Relaxed structures from a DFT study of an N vacancy near the interface of Si3N4 on GaN(1-100)

They can include metastable forms and reference structures, such as a clean host or a free molecule. Learned potentials proposed many of the starting structures, and made any amorphous part.

A periodic cell (Ga80H18N149Si50, net moment 1 μB), relaxed in r2SCAN:
297
Lattice="12.7344 0 0 0 10.3688 0 -0.7444 -0.0573 24.4299" pbc="T T T"
H 7.694 9.931 0.003
Ga 4.677 2.433 0.448
Ga 10.936 2.455 0.532
Ga 7.78 2.609 0.452
N 4.55 4.476 0.531
N 1.406 9.606 0.621
Ga 1.453 2.527 0.663
N 1.285 4.574 0.711
N 7.691 4.628 0.698
N 10.836 9.701 0.694
N 10.824 4.471 0.761
Ga 1.267 7.688 0.919
Ga 10.83 7.736 0.933
Ga 4.545 7.754 0.927
N 4.737 9.698 0.866
Ga 7.704 7.727 0.953
N 7.766 9.664 0.986
N 9.332 1.962 1.545
Ga 12.531 10.339 1.526
N 3.086 1.931 1.595
N 12.532 1.925 1.565
N 6.247 2 1.577
Ga 2.947 5.137 1.584
Ga 3.022 10.339 1.634
Ga 9.351 0.023 1.739
Ga 6.1 5.133 1.684
Ga 9.271 5.146 1.747
Ga 12.435 5.148 1.706
Ga 6.219 0.064 1.804
N 2.908 7.089 1.759
N 6.097 7.07 1.832
N 9.272 7.086 1.873
N 12.406 7.105 1.855
Ga 12.514 2.544 3.442
Ga 3.016 2.56 3.444
Ga 9.333 2.562 3.447
N 2.965 4.514 3.447
N 12.519 9.721 3.428
Ga 6.175 2.577 3.456
N 6.122 4.515 3.512
N 12.485 4.495 3.524
N 2.97 9.701 3.473
N 9.299 4.502 3.555
Ga 2.932 7.738 3.573
Ga 6.123 7.754 3.618
Ga 9.303 7.757 3.646
Ga 12.471 7.763 3.626
N 6.163 9.716 3.593
N 9.35 9.719 3.555
N 1.394 1.933 4.371
N 4.586 1.933 4.411
N 7.755 1.936 4.414
N 10.929 1.929 4.398
Ga 1.367 5.141 4.41
Ga 4.53 5.156 4.434
Ga 1.371 10.348 4.382
Ga 10.956 10.349 4.427
Ga 4.545 10.351 4.442
Ga 10.903 5.145 4.468
Ga 7.71 5.157 4.468
N 1.347 7.098 4.486
N 4.519 7.109 4.497
N 7.705 7.107 4.53
N 10.893 7.1 4.535
Ga 7.759 10.357 4.475
Ga 1.383 2.557 6.238
N 1.37 9.699 6.229
Ga 4.567 2.57 6.263
Ga 7.744 2.567 6.273
Ga 10.93 2.552 6.263
N 1.377 4.509 6.26
N 4.547 4.52 6.275
N 7.717 4.514 6.298
N 10.906 4.502 6.302
Ga 1.359 7.739 6.307
Ga 7.714 7.748 6.345
Ga 10.899 7.737 6.347
Ga 4.535 7.751 6.321
N 4.538 9.707 6.27
N 7.748 9.702 6.287
N 10.946 9.696 6.266
Ga 6.143 -0.016 7.164
N -0.201 1.913 7.189
N 2.97 1.93 7.189
N 6.151 1.939 7.212
N 9.341 1.92 7.199
Ga -0.22 5.13 7.199
Ga 9.308 5.138 7.233
Ga 2.961 5.151 7.21
Ga 6.131 5.158 7.229
N 2.945 7.104 7.227
N 6.12 7.111 7.249
N 12.503 7.086 7.22
Ga -0.199 10.328 7.187
Ga 2.945 10.344 7.178
Ga 9.349 10.335 7.177
N 9.3 7.091 7.251
Ga 2.978 2.577 9.038
N -0.214 4.476 9.035
Ga -0.249 7.715 9.043
N -0.187 9.671 9.022
N 2.955 9.703 9.009
N 6.147 9.718 8.973
N 9.339 9.674 8.987
Ga -0.193 2.526 9.052
Ga 9.343 2.546 9.056
Ga 6.157 2.589 9.07
N 2.98 4.525 9.057
N 6.138 4.532 9.069
N 9.292 4.494 9.074
Ga 2.949 7.747 9.051
Ga 9.279 7.719 9.082
Ga 6.124 7.763 9.081
Ga 4.564 0.029 9.864
Ga 7.748 -0.024 9.872
N 10.886 7.035 9.942
N 1.343 7.078 9.945
Ga 10.933 10.28 9.906
N 1.416 1.896 9.997
N 7.756 1.939 9.998
N 10.949 1.866 9.974
N 4.55 1.987 10.016
Ga 1.372 5.119 9.966
Ga 10.913 5.082 9.959
Ga 4.569 5.168 10.028
Ga 7.704 5.15 10.048
N 4.528 7.12 9.994
N 7.687 7.101 10.044
Ga 1.39 10.31 9.989
N 7.749 9.678 11.639
N 4.612 9.776 11.633
Ga 1.283 7.71 11.749
N 10.944 9.571 11.685
Ga 10.983 2.442 11.834
Ga 1.459 2.506 11.846
N 1.399 4.447 11.785
N 10.907 4.384 11.767
Ga 10.824 7.628 11.763
Ga 4.481 7.817 11.799
N 1.423 9.67 11.848
Ga 7.794 2.592 11.857
Ga 4.561 2.662 11.887
N 7.656 4.543 11.91
N 4.6 4.607 11.898
Ga 7.641 7.755 11.903
Ga 6.217 0.036 12.551
N -0.316 6.93 12.642
Ga 9.354 10.145 12.606
N 6.174 1.96 12.656
Ga -0.231 4.92 12.733
N 2.838 7.072 12.704
Ga -0.235 10.224 12.744
Ga 3.126 10.333 12.741
N 9.382 1.735 12.781
N -0.085 1.82 12.769
Ga 9.33 4.96 12.787
Ga 2.928 5.141 12.775
N 9.265 6.941 12.776
N 3.03 1.923 13.009
N 5.995 7.364 12.952
Ga 6.116 5.298 13.051
H 6.173 2.144 13.662
N 3.824 9.145 14.088
H 11.944 9.87 14.13
Si 2.651 7.966 14.211
N 8.975 9.214 14.198
Si -0.32 7.398 14.303
N 9.332 3.896 14.37
N -0.207 3.987 14.384
N 3.117 4.347 14.448
Si 5.436 8.553 14.4
N 6.368 9.961 14.381
Si 9.582 2.204 14.495
Si -0.065 2.315 14.5
Si 9.269 7.553 14.455
N 1.034 8.439 14.599
Si 2.887 2.65 14.705
N 6.012 4.987 14.994
N 10.871 7.529 14.994
N 11.163 1.762 15.121
Si 7.888 10.051 15.184
H 11.121 0.79 15.398
N 1.432 1.979 15.48
Si 4.459 4.444 15.529
N 0.264 6.28 15.45
N 8.424 6.321 15.497
N 8.579 1.253 15.606
N 2.857 7.18 15.702
N 4.26 2.688 15.835
N 5.549 7.537 15.777
Si 9.2 4.691 15.862
Si -0.327 4.784 15.873
H 10.923 7.184 15.947
Si 6.761 6.304 16.042
Si 1.247 7.457 16.084
H 7.34 3.529 16.422
N 10.802 4.84 16.514
N 7.751 9.048 16.54
Si 4.149 7.11 16.735
H 6.783 8.844 16.776
H 11.404 9.933 16.843
Si 4.216 10.101 16.843
N 8.255 3.579 16.871
N 4.262 5.375 17.013
H 1.622 4.733 17.12
N 2.451 0.005 17.22
Si 1.628 1.545 17.288
Si 8.674 1.906 17.286
N 0.66 4.429 17.252
Si 4.442 2.408 17.519
N 0.857 8.056 17.588
N 5.023 0.855 17.909
N 6.628 6.297 17.909
Si 8.666 9.507 17.913
N 11.494 9.884 17.851
Si 10.918 5.352 18.124
N 2.839 2.493 18.183
N 3.577 7.898 18.216
Si 2.16 9.026 18.226
N 7.849 0.697 18.309
N 0.221 1.865 18.33
N 10.106 2.18 18.269
N 5.648 3.412 18.271
Si 5.396 5.152 18.281
N 10.992 7.039 18.282
Si 12.096 8.328 18.39
Si 11.399 1.033 18.703
Si 0.373 3.607 18.736
Si 6.297 0.313 18.953
N 9.375 5.174 18.967
N 8.54 8.141 18.996
H 5.022 8.818 18.967
N 6.023 9.008 18.963
N 11.601 4.206 19.24
H 2.249 6.006 19.237
Si 6.927 7.587 19.217
Si 9.967 3.561 19.412
Si 9.615 6.879 19.381
Si 3.382 6.845 19.613
N 4.79 5.809 19.778
Si 5.832 2.749 19.889
Si 2.77 2.805 19.902
N 1.542 4.045 19.963
H 7.453 4.44 19.97
N -0.204 8.484 20.004
N 10.999 0.473 20.371
Si 1.452 8.936 20.434
N 6.094 1.145 20.483
N 4.335 3.17 20.527
N 6.93 3.855 20.625
N 9.447 2.865 20.933
N 2.801 7.881 20.876
N 2.134 1.706 21.034
H 12.079 3.366 20.953
N 10.042 6.911 21.007
N 6.875 7.336 20.955
Si 4.803 4.695 21.144
H 10.741 6.196 21.224
H 6.377 6.508 21.239
Si 11.854 9.547 21.159
H 2.855 1.191 21.532
N -0.633 2.529 21.524
Si 1.744 4.933 21.47
Si 10.606 1.734 21.552
N 0.704 9.785 21.769
Si 8.025 3.25 21.891
N 3.351 5.136 21.866
Si 0.945 2.294 22.145
Si 5.891 1.015 22.286
N 1.154 6.359 22.355
Si 9.811 7.841 22.384
Si 6.95 8.314 22.428
H 11.552 3.886 22.48
Si 2.557 7.502 22.545
N 8.535 9.052 22.622
N 11.006 9.082 22.554
N 1.215 3.883 22.685
N 5.575 4.867 22.707
N 5.748 9.618 22.703
N 7.111 2.116 22.909
N 8.45 4.617 22.866
N 11.448 4.829 22.872
N 10.132 1.343 23.195
N 2.661 9.201 23.155
N 4.408 1.275 23.286
Si 0.327 5.17 23.436
Si 4.049 5.297 23.426
Si 9.839 10.04 23.387
Si 1.182 10.077 23.377
Si 7 5.364 23.515
Si 4.178 9.941 23.542
N 0.965 1.375 23.565
Si 9.951 5.167 23.585
N 6.884 7.062 23.625
N 9.902 6.832 23.731
N 3.702 6.923 23.673
H 0.033 6.808 24.091

A periodic cell (Ga80H18N149Si50, charge -1), relaxed in r2SCAN:
297
Lattice="12.7344 0 0 0 10.3688 0 -0.7444 -0.0573 24.4299" pbc="T T T"
H 7.708 9.93 0
Ga 4.686 2.439 0.446
Ga 7.791 2.611 0.449
Ga 10.943 2.458 0.519
N 4.557 4.483 0.541
N 1.414 9.614 0.62
Ga 1.461 2.532 0.655
N 1.292 4.581 0.716
N 7.7 4.628 0.713
N 10.844 9.709 0.694
N 10.83 4.478 0.761
Ga 1.273 7.695 0.913
Ga 10.839 7.743 0.924
Ga 4.553 7.762 0.931
N 4.745 9.705 0.866
Ga 7.716 7.731 0.952
N 7.772 9.668 0.985
N 9.341 1.966 1.548
Ga 12.538 10.346 1.518
N 3.094 1.937 1.596
N 12.54 1.932 1.564
N 6.255 2.006 1.581
Ga 2.953 5.143 1.584
Ga 3.026 10.344 1.627
Ga 9.36 0.028 1.736
Ga 6.105 5.138 1.69
Ga 9.282 5.152 1.749
Ga 12.441 5.154 1.704
Ga 6.226 0.069 1.802
N 2.914 7.095 1.761
N 6.107 7.076 1.836
N 9.283 7.092 1.875
N 12.411 7.11 1.855
Ga 12.518 2.547 3.438
Ga 3.02 2.564 3.443
Ga 9.338 2.566 3.446
N 12.522 9.726 3.427
Ga 6.18 2.581 3.457
N 2.968 4.518 3.45
N 6.126 4.519 3.518
N 12.488 4.499 3.525
N 2.973 9.706 3.472
N 9.303 4.505 3.558
Ga 2.934 7.743 3.572
Ga 6.128 7.758 3.619
Ga 9.309 7.761 3.646
Ga 12.474 7.768 3.624
N 6.167 9.721 3.594
N 9.353 9.723 3.555
N 1.397 1.936 4.372
N 4.589 1.937 4.413
N 7.759 1.94 4.417
N 10.933 1.932 4.399
Ga 1.368 5.144 4.411
Ga 4.532 5.16 4.437
Ga 1.372 10.352 4.381
Ga 4.548 10.354 4.441
Ga 10.96 10.353 4.427
Ga 7.762 -0.008 4.475
Ga 10.907 5.147 4.471
Ga 7.714 5.16 4.471
N 1.349 7.102 4.486
N 4.522 7.113 4.497
N 7.71 7.11 4.531
N 10.897 7.103 4.537
Ga 1.382 2.558 6.24
N 1.367 9.7 6.228
Ga 4.567 2.571 6.266
Ga 7.746 2.568 6.277
Ga 10.93 2.553 6.265
N 1.376 4.51 6.261
N 4.547 4.522 6.278
N 7.718 4.515 6.301
N 10.906 4.502 6.304
Ga 1.357 7.74 6.308
Ga 7.715 7.749 6.347
Ga 10.899 7.738 6.349
Ga 4.535 7.753 6.322
N 4.538 9.709 6.27
N 7.749 9.704 6.287
N 10.945 9.697 6.266
Ga 6.144 -0.015 7.166
N -0.201 1.913 7.193
N 2.968 1.931 7.189
N 6.151 1.939 7.215
N 9.342 1.921 7.202
Ga -0.22 5.13 7.205
Ga 9.309 5.137 7.239
Ga 2.959 5.151 7.213
Ga 6.131 5.158 7.233
N 2.945 7.104 7.224
N 6.12 7.112 7.248
N 12.503 7.086 7.221
Ga -0.201 10.328 7.192
Ga 2.941 10.344 7.177
Ga 9.349 10.335 7.18
N 9.3 7.09 7.25
Ga 2.972 2.574 9.044
N -0.217 4.472 9.037
Ga -0.255 7.712 9.047
N -0.196 9.668 9.024
N 2.945 9.702 9.005
N 6.144 9.717 8.973
N 9.336 9.67 8.985
Ga -0.197 2.522 9.061
Ga 9.343 2.542 9.064
Ga 6.156 2.587 9.077
N 2.976 4.522 9.057
N 6.137 4.529 9.07
N 9.29 4.49 9.076
Ga 2.943 7.745 9.052
Ga 9.275 7.715 9.085
Ga 6.121 7.761 9.084
Ga 4.555 0.026 9.86
N 10.881 7.029 9.94
N 1.339 7.074 9.941
Ga 7.748 10.341 9.877
Ga 10.924 10.274 9.92
N 1.411 1.892 10.003
N 7.755 1.935 10.002
N 10.945 1.861 9.983
N 4.545 1.984 10.014
Ga 1.368 5.114 9.973
Ga 10.91 5.076 9.97
Ga 4.566 5.164 10.031
N 4.522 7.116 9.988
N 7.684 7.096 10.041
Ga 1.381 10.307 9.995
Ga 7.703 5.145 10.057
N 7.747 9.673 11.64
N 4.594 9.769 11.621
Ga 1.272 7.705 11.749
N 10.927 9.561 11.693
N 1.393 4.438 11.787
N 10.904 4.373 11.773
Ga 10.815 7.62 11.767
Ga 4.468 7.81 11.797
N 1.407 9.665 11.846
Ga 10.98 2.429 11.854
Ga 1.447 2.496 11.863
Ga 7.798 2.582 11.872
Ga 4.551 2.658 11.893
N 7.655 4.533 11.914
N 4.595 4.602 11.896
Ga 7.633 7.75 11.906
Ga 6.2 0.031 12.529
N 6.167 1.956 12.647
N -0.322 6.92 12.63
Ga 9.346 10.128 12.64
Ga -0.233 4.912 12.747
N 2.827 7.06 12.695
Ga 3.11 10.326 12.742
N 9.382 1.72 12.799
N -0.095 1.809 12.787
Ga 9.328 4.944 12.804
Ga 2.922 5.131 12.78
N 9.254 6.927 12.766
Ga -0.248 10.211 12.772
N 5.987 7.357 12.938
N 3.023 1.915 13.011
Ga 6.112 5.293 13.057
H 6.162 2.121 13.656
N 3.801 9.133 14.074
H 11.904 9.861 14.14
Si 2.633 7.953 14.208
N 8.91 9.182 14.216
Si -0.327 7.4 14.291
N 9.334 3.88 14.385
N -0.204 3.977 14.39
N 3.123 4.333 14.446
Si 9.254 7.532 14.447
Si 5.41 8.553 14.389
N 6.321 9.976 14.351
Si 9.587 2.178 14.526
Si -0.073 2.301 14.531
N 1.025 8.443 14.585
Si 2.883 2.64 14.721
N 10.859 7.509 14.95
N 6.017 4.977 14.994
N 11.164 1.74 15.152
Si 7.826 10.05 15.181
N 0.263 6.281 15.422
N 1.434 1.978 15.496
Si 4.465 4.434 15.528
N 8.419 6.321 15.501
N 8.554 1.24 15.614
H 11.162 0.881 15.699
N 2.838 7.164 15.691
N 5.505 7.506 15.736
N 4.268 2.678 15.838
Si 9.211 4.685 15.878
Si -0.324 4.794 15.873
Si 6.753 6.32 16.04
H 10.916 7.356 15.954
Si 1.23 7.457 16.087
H 7.354 3.513 16.423
N 10.812 4.848 16.519
N 7.542 9.053 16.522
Si 4.128 7.098 16.722
H 6.557 8.984 16.744
N 8.264 3.567 16.881
Si 4.209 10.102 16.874
N 4.252 5.365 17.006
H 1.632 4.796 17.115
N 2.462 0.016 17.249
H 9.847 9.649 17.217
Si 1.623 1.551 17.32
Si 8.697 1.895 17.303
N 0.677 4.478 17.252
Si 4.457 2.404 17.527
N 0.88 7.999 17.608
Si 8.552 9.448 17.828
N 11.731 9.975 17.812
N 5.045 0.854 17.929
N 6.608 6.31 17.9
Si 10.944 5.403 18.119
N 2.864 2.505 18.192
N 3.593 7.916 18.199
Si 2.136 9.018 18.22
N 7.875 0.657 18.313
N 10.132 2.18 18.265
N 5.659 3.418 18.276
Si 5.385 5.155 18.276
N 10.995 7.096 18.256
N 0.259 1.941 18.36
Si 12.101 8.449 18.354
Si 11.471 0.996 18.666
Si 0.394 3.655 18.738
N 9.391 5.197 18.947
N 8.512 8.13 18.941
Si 6.32 0.322 18.978
H 5.013 8.852 19.068
N 6.016 9.021 19.079
N 11.621 4.25 19.242
H 2.252 6.032 19.202
Si 6.91 7.582 19.223
Si 9.627 6.913 19.338
Si 9.998 3.573 19.384
Si 3.385 6.86 19.593
N 4.783 5.818 19.764
Si 2.786 2.831 19.904
Si 5.837 2.776 19.901
H 7.492 4.415 19.934
N 1.566 4.08 19.974
N -0.213 8.432 20.021
N 11.014 0.488 20.386
Si 1.427 8.904 20.426
N 6.115 1.176 20.493
N 4.35 3.202 20.547
N 6.952 3.881 20.62
N 9.468 2.885 20.925
H 12.095 3.365 20.931
N 2.808 7.878 20.873
N 2.144 1.728 21.03
N 9.985 6.926 20.992
N 6.866 7.314 20.957
Si 4.824 4.742 21.146
Si 11.857 9.546 21.141
H 10.691 6.212 21.194
H 7.059 6.361 21.233
H 2.849 1.177 21.508
Si 10.623 1.74 21.541
N -0.625 2.557 21.545
Si 1.765 4.949 21.479
N 0.711 9.784 21.763
Si 8.048 3.26 21.88
N 3.37 5.169 21.876
Si 0.957 2.306 22.143
Si 5.908 1.025 22.285
N 1.169 6.366 22.374
Si 9.807 7.857 22.377
Si 6.939 8.303 22.422
H 11.569 3.895 22.466
Si 2.578 7.502 22.541
N 11.005 9.088 22.549
N 8.526 9.058 22.638
N 1.242 3.892 22.696
N 5.585 4.852 22.726
N 5.749 9.616 22.686
N 7.128 2.125 22.909
N 8.455 4.627 22.87
N 11.461 4.834 22.88
N 10.138 1.357 23.197
N 2.672 9.204 23.157
N 4.43 1.277 23.294
Si 0.34 5.174 23.436
Si 4.065 5.305 23.433
Si 9.843 10.05 23.378
Si 1.189 10.079 23.363
Si 7.002 5.357 23.531
Si 4.186 9.944 23.537
N 0.979 1.379 23.562
Si 9.963 5.176 23.582
N 6.899 7.057 23.63
N 9.908 6.841 23.725
N 3.722 6.933 23.682
H 0.033 6.824 24.089

A periodic cell (Ga80H18N149Si50, charge -2, net moment 1 μB), relaxed in r2SCAN:
297
Lattice="12.7344 0 0 0 10.3688 0 -0.7444 -0.0573 24.4299" pbc="T T T"
Ga 4.686 2.44 0.445
Ga 7.79 2.611 0.449
Ga 10.943 2.459 0.52
N 4.556 4.485 0.533
N 1.412 9.611 0.608
Ga 1.46 2.532 0.659
N 1.289 4.581 0.712
N 7.699 4.63 0.708
N 10.841 9.709 0.687
N 10.828 4.48 0.757
Ga 1.27 7.695 0.915
Ga 10.836 7.744 0.926
Ga 4.552 7.762 0.932
N 4.747 9.705 0.858
Ga 7.715 7.732 0.953
N 7.773 9.669 0.981
N 9.34 1.967 1.541
Ga 12.537 10.344 1.52
N 3.095 1.936 1.59
N 12.538 1.931 1.559
N 6.255 2.006 1.574
Ga 2.952 5.141 1.585
Ga 3.026 10.343 1.628
Ga 9.359 0.029 1.737
Ga 6.103 5.137 1.69
Ga 9.281 5.151 1.75
Ga 12.44 5.153 1.706
Ga 6.226 0.069 1.803
N 2.912 7.095 1.755
N 6.106 7.076 1.832
N 9.282 7.091 1.872
N 12.409 7.111 1.853
Ga 12.518 2.544 3.439
Ga 3.019 2.561 3.443
Ga 9.337 2.563 3.447
N 2.967 4.515 3.446
N 12.521 9.722 3.422
Ga 6.179 2.578 3.457
N 6.126 4.516 3.514
N 12.487 4.496 3.522
N 2.974 9.702 3.468
N 9.303 4.503 3.555
Ga 2.933 7.74 3.572
Ga 6.127 7.756 3.62
Ga 9.308 7.759 3.647
Ga 12.473 7.766 3.626
N 6.167 9.718 3.591
N 9.354 9.721 3.553
N 1.397 1.933 4.37
N 4.589 1.933 4.41
N 7.759 1.937 4.414
N 10.932 1.929 4.397
Ga 1.368 5.139 4.413
Ga 4.531 5.155 4.437
Ga 1.373 10.349 4.38
Ga 4.547 10.351 4.442
Ga 10.96 10.35 4.427
Ga 7.762 -0.011 4.476
Ga 10.906 5.144 4.472
Ga 7.713 5.156 4.472
N 1.349 7.097 4.484
N 4.521 7.109 4.494
N 7.709 7.106 4.529
N 10.896 7.099 4.535
Ga 1.382 2.554 6.241
N 1.368 9.696 6.228
Ga 10.931 2.549 6.266
Ga 4.567 2.567 6.266
Ga 7.746 2.564 6.277
N 1.375 4.506 6.262
N 4.547 4.518 6.278
N 7.718 4.511 6.302
N 10.905 4.499 6.305
Ga 1.357 7.737 6.307
Ga 4.535 7.749 6.321
Ga 7.715 7.746 6.347
Ga 10.899 7.735 6.349
N 4.538 9.705 6.27
N 7.749 9.7 6.288
N 10.945 9.693 6.266
N -0.202 1.909 7.195
N 2.969 1.927 7.192
N 6.151 1.936 7.216
N 9.342 1.917 7.205
Ga -0.22 5.125 7.205
Ga 2.959 5.147 7.213
Ga 9.308 5.134 7.239
Ga 6.131 5.154 7.233
N 2.945 7.1 7.225
N 6.12 7.107 7.249
N 12.502 7.081 7.221
Ga -0.201 10.325 7.192
Ga 2.941 10.341 7.177
Ga 9.349 10.332 7.18
Ga 6.143 10.351 7.167
N 9.3 7.087 7.252
Ga 2.973 2.571 9.045
N -0.218 4.469 9.041
Ga -0.255 7.709 9.046
N -0.195 9.665 9.027
N 2.945 9.698 9.008
N 6.144 9.713 8.975
N 9.336 9.667 8.988
Ga -0.197 2.518 9.061
Ga 9.342 2.54 9.064
Ga 6.155 2.583 9.076
N 2.977 4.52 9.061
N 6.137 4.527 9.074
N 9.289 4.488 9.08
Ga 2.942 7.742 9.05
Ga 9.275 7.713 9.085
Ga 6.121 7.758 9.082
Ga 4.554 0.025 9.858
N 10.881 7.027 9.944
N 1.34 7.071 9.944
Ga 7.748 10.34 9.876
Ga 10.925 10.272 9.919
N 1.412 1.89 10.009
N 7.755 1.933 10.007
N 10.946 1.858 9.988
N 4.545 1.982 10.02
Ga 1.368 5.111 9.972
Ga 10.909 5.073 9.969
Ga 4.565 5.162 10.031
N 4.522 7.114 9.991
N 7.683 7.094 10.046
Ga 1.381 10.305 9.995
Ga 7.703 5.143 10.057
N 7.746 9.673 11.643
N 4.594 9.77 11.624
Ga 1.272 7.705 11.747
N 10.927 9.561 11.696
N 1.393 4.438 11.792
N 10.903 4.373 11.778
Ga 10.815 7.62 11.766
Ga 4.467 7.81 11.795
Ga 10.98 2.428 11.853
Ga 1.45 2.496 11.863
Ga 7.798 2.582 11.87
Ga 4.549 2.658 11.892
N 7.654 4.534 11.92
N 4.596 4.604 11.903
Ga 7.632 7.75 11.905
N 1.408 9.665 11.851
Ga 6.2 0.034 12.528
N -0.322 6.921 12.636
Ga 9.345 10.129 12.638
N 6.167 1.957 12.652
Ga -0.234 4.912 12.746
N 2.827 7.062 12.7
Ga 3.109 10.327 12.742
N 9.383 1.719 12.806
N -0.092 1.811 12.793
Ga 9.328 4.943 12.803
Ga 2.922 5.132 12.78
N 9.253 6.928 12.772
Ga -0.248 10.213 12.77
N 5.984 7.362 12.945
N 3.024 1.915 13.023
Ga 6.112 5.293 13.057
H 6.162 2.124 13.66
N 3.802 9.135 14.079
H 11.909 9.863 14.143
Si 2.634 7.956 14.209
N 8.914 9.185 14.221
Si -0.327 7.402 14.294
N 9.334 3.88 14.389
N -0.202 3.978 14.394
Si 9.255 7.534 14.448
Si 5.412 8.55 14.384
N 6.322 9.976 14.353
Si 9.589 2.178 14.527
Si -0.073 2.302 14.533
N 3.121 4.336 14.451
N 1.026 8.444 14.592
Si 2.884 2.641 14.721
N 6.018 4.978 15.001
N 10.859 7.511 14.956
N 11.165 1.743 15.158
Si 7.827 10.051 15.181
N 0.262 6.284 15.428
N 1.434 1.982 15.502
Si 4.464 4.436 15.531
N 8.42 6.322 15.507
N 8.555 1.241 15.618
H 11.163 0.88 15.699
N 2.839 7.165 15.693
N 5.508 7.51 15.739
N 4.269 2.681 15.841
Si 9.211 4.686 15.879
Si -0.323 4.795 15.873
Si 6.752 6.32 16.041
H 10.915 7.356 15.96
Si 1.232 7.458 16.088
H 7.353 3.518 16.432
N 10.812 4.849 16.52
N 7.545 9.056 16.524
Si 4.129 7.102 16.723
H 6.561 8.981 16.743
N 8.265 3.569 16.887
Si 4.21 10.103 16.871
N 4.251 5.368 17.01
H 1.632 4.796 17.115
H 9.85 9.653 17.223
N 2.464 0.019 17.25
Si 1.625 1.555 17.319
Si 8.698 1.897 17.303
N 0.677 4.48 17.254
Si 4.458 2.406 17.528
N 0.884 8 17.61
Si 8.553 9.451 17.83
N 11.735 9.977 17.809
N 5.047 0.856 17.925
N 6.609 6.311 17.903
Si 10.946 5.406 18.118
N 2.865 2.507 18.194
N 3.595 7.919 18.2
Si 2.139 9.021 18.221
N 7.877 0.66 18.315
N 10.135 2.181 18.264
N 5.659 3.421 18.276
Si 5.385 5.158 18.277
N 10.996 7.099 18.255
N 0.261 1.942 18.362
Si 12.104 8.451 18.352
Si 11.473 0.998 18.665
Si 0.396 3.657 18.739
N 9.393 5.199 18.946
N 8.514 8.132 18.942
Si 6.32 0.324 18.976
H 5.015 8.852 19.061
N 6.018 9.023 19.075
N 11.622 4.253 19.242
H 2.253 6.034 19.197
Si 6.912 7.583 19.223
Si 9.629 6.915 19.338
Si 9.999 3.575 19.383
Si 3.384 6.862 19.592
N 4.782 5.82 19.764
Si 2.787 2.835 19.906
Si 5.839 2.779 19.9
H 7.496 4.414 19.927
N 1.568 4.085 19.971
N -0.212 8.433 20.019
N 11.013 0.487 20.381
Si 1.428 8.908 20.425
N 6.113 1.177 20.487
N 4.351 3.205 20.545
N 6.957 3.882 20.615
N 9.469 2.887 20.921
H 12.093 3.372 20.935
N 2.807 7.879 20.87
N 2.147 1.734 21.034
N 9.987 6.926 20.99
N 6.866 7.315 20.955
Si 4.82 4.744 21.146
Si 11.857 9.547 21.139
H 10.688 6.209 21.196
H 7.039 6.358 21.232
H 2.857 1.197 21.521
Si 10.622 1.739 21.538
N -0.624 2.556 21.537
Si 1.761 4.954 21.48
N 0.71 9.788 21.759
Si 8.049 3.261 21.878
N 3.367 5.168 21.875
Si 0.955 2.311 22.144
Si 5.908 1.026 22.282
N 1.17 6.372 22.371
Si 9.807 7.857 22.375
Si 6.94 8.304 22.421
H 11.566 3.9 22.467
Si 2.578 7.507 22.54
N 11.005 9.088 22.544
N 8.527 9.059 22.629
N 1.233 3.898 22.692
N 5.586 4.858 22.719
N 5.751 9.617 22.68
N 7.128 2.127 22.901
N 8.455 4.63 22.864
N 11.458 4.842 22.871
N 2.673 9.209 23.148
N 10.137 1.355 23.188
N 4.429 1.278 23.283
Si 0.335 5.183 23.439
Si 4.065 5.308 23.433
Si 1.188 10.082 23.361
Si 9.843 10.05 23.376
Si 7.002 5.359 23.53
Si 4.187 9.945 23.533
N 0.977 1.382 23.559
Si 9.961 5.178 23.582
N 6.9 7.059 23.627
N 9.907 6.843 23.722
N 3.725 6.938 23.676
H 0.022 6.81 24.094
H 6.965 9.877 24.427
